Computed values

* NiV2(NH3)2O6 [Pnma]: r2SCAN+U average partial charge on nickel by Bader partitioning 1.38 e, average partial charge on vanadium by Bader partitioning 2.28 e, average partial charge on oxygen by Bader partitioning -1.03 e, average partial charge on nitrogen by Bader partitioning -1.13 e, average partial charge on hydrogen by Bader partitioning 0.42 e